DFT results

Compound  Symmetry  Case  Functional  Result  observed
CeCrN2  Pnma  -  GGA-PBEsol  density 7.92 g/cm3; energy above the lowest-energy combination of other phases 27 meV atom⁻¹; electronic density of states at the Fermi level N(E_F) 0.24 per eV per atom  -
Cs3Au  Cmcm  -  optB86b-vdW  density 4.10 g/cm3; energy above the lowest-energy combination of other phases 15 meV atom⁻¹; electronic density of states at the Fermi level N(E_F) 0.77 per eV per atom  -
gamma-elemental boron  -  -  r²SCAN  density 2.57 g/cm3; energy above the lowest-energy combination of other phases 29 meV atom⁻¹; cohesive energy per atom 6.16 eV/atom  density 2.544 g/cm³ (γ-B28); B (β-rhombohedral, R-3m): cohesive energy 570 kJ/mol (enthalpy of sublimation)
Ba2SrO3  Immm  -  r²SCAN  density 5.71 g/cm3; energy above the lowest-energy combination of other phases 21 meV atom⁻¹; cohesive energy per atom 5.20 eV/atom  -
BaMgSbF  P4/nmm  -  r²SCAN  density 4.81 g/cm3; energy above the lowest-energy combination of other phases -29 meV atom⁻¹; cohesive energy per atom 4.00 eV/atom  -
D019 Mn3Ga  P6_3/mmc  -  r²SCAN  density 6.70 g/cm3; energy above the lowest-energy combination of other phases 19 meV atom⁻¹; cohesive energy per atom 3.28 eV/atom; electronic density of states at the Fermi level N(E_F) 0.59 per eV per atom  Mn3Ga (tetragonal, I4/mmm): density 7184 kg/m³ (300 K, from X-ray cell)
Sc3NiC4  Immm  -  r²SCAN  density 4.52 g/cm3; energy above the lowest-energy combination of other phases -11 meV atom⁻¹; cohesive energy per atom 6.44 eV/atom; electronic density of states at the Fermi level N(E_F) 0.21 per eV per atom  -
olivine ferric orthophosphate  -  -  r2SCAN+U  density 3.64 g/cm3  density 3.75 g/cm³ (η, crystal structure)
monoclinic nickel tungsten oxide  -  -  r2SCAN+U  density 7.91 g/cm3; energy above the lowest-energy combination of other phases -62 meV atom⁻¹  -
Au2TiAl  Fm-3m  -  OFR2  density 11.98 g/cm3; electronic density of states at the Fermi level N(E_F) 0.46 per eV per atom  -
4H-BaRuO3  P63/mmc  no spin  r²SCAN  density 7.06 g/cm3; cohesive energy per atom 5.39 eV/atom; electronic density of states at the Fermi level N(E_F) 0.674 per eV per atom  -
dicesium cerium hexachloride  Fm-3m  -  r²SCAN  density 3.35 g/cm3; energy above the lowest-energy combination of other phases 5 meV atom⁻¹; cohesive energy per atom 3.82 eV/atom  -
K2PdF5  P4/mmm  -  r2SCAN+rVV10  density 3.40 g/cm3; energy above the lowest-energy combination of other phases 37 meV atom⁻¹; cohesive energy per atom 3.69 eV/atom  -
AcSb  Fm-3m  -  r²SCAN  density 7.35 g/cm3; energy above the lowest-energy combination of other phases -356 meV atom⁻¹; cohesive energy per atom 4.55 eV/atom  -
PbCu2S3  Cmc2_1  -  r²SCAN  density 5.62 g/cm3; energy above the lowest-energy combination of other phases 95 meV atom⁻¹; cohesive energy per atom 3.56 eV/atom; electronic density of states at the Fermi level N(E_F) 0.88 per eV per atom  -
Ti2In2N  P-3m1  -  r²SCAN  density 6.89 g/cm3; energy above the lowest-energy combination of other phases 123 meV atom⁻¹; cohesive energy per atom 4.64 eV/atom; electronic density of states at the Fermi level N(E_F) 0.84 per eV per atom  -
NaNbS6  Cc  -  r2SCAN+rVV10  density 3.07 g/cm3; energy above the lowest-energy combination of other phases -23 meV atom⁻¹; cohesive energy per atom 4.08 eV/atom  -
Ca2Ru3B5  C2  -  r²SCAN  density 5.27 g/cm3; energy above the lowest-energy combination of other phases -36 meV atom⁻¹; cohesive energy per atom 5.86 eV/atom; electronic density of states at the Fermi level N(E_F) 0.24 per eV per atom  -
MgV2O2F6  P1  -  r2SCAN+U  density 3.01 g/cm3; energy above the lowest-energy combination of other phases 63 meV atom⁻¹  -
BiSb  R3m  -  r2SCAN+rVV10  density 8.28 g/cm3; energy above the lowest-energy combination of other phases -8 meV atom⁻¹; cohesive energy per atom 2.69 eV/atom  BiSb (R-3m): density 8.392 g/cm³ (284.15 K, specific gravity of Bi-Sb alloy)
BaAgP  P6_3/mmc  -  r2SCAN+rVV10  density 5.95 g/cm3; energy above the lowest-energy combination of other phases -62 meV atom⁻¹; cohesive energy per atom 3.87 eV/atom  -
ZnBe2Te3  Cc  -  r²SCAN  density 5.27 g/cm3; energy above the lowest-energy combination of other phases 10 meV atom⁻¹; cohesive energy per atom 3.14 eV/atom  -
manganese orthoarsenate  P2_1/c  -  r2SCAN+U  density 4.28 g/cm3; energy above the lowest-energy combination of other phases -17 meV atom⁻¹  -
CuZn2GaTe4  I-42m  -  r2SCAN+rVV10  density 5.85 g/cm3; energy above the lowest-energy combination of other phases 5 meV atom⁻¹; cohesive energy per atom 2.99 eV/atom  -